{"formula": "α-cristobalite SiO2(101) with a single-silanol density of 4.9 nm⁻²", "case": "band of the antisymmetric C-H stretch of CH3 bonded to Si (4 modes per cell) at the reacting site after the step O-H* + SiMe3(NC4H8) → O-SiMe2(NC4H8)* + CH4, in-plane cell area of 1.6 nm²", "xc": "DFT-PBEsol", "remark": "such values missed their lab check in r2SCAN+rVV10; the product may have lower forms", "mean harmonic wavenumber weighted by IR intensity [1/cm]": 3039}